Calculated properties

Task: estimate the r2SCAN+rVV10 result for the hexagonal PtSn(10$\bar{1}$0)/cubic LaPb$_3$(110) interface.
Answer: W$_{sep}$ 1.57 J m-2, shortest interfacial contact distance 2.78 Å and ΔΦ (PtSn relative to LaPb$_3$) 0.572 eV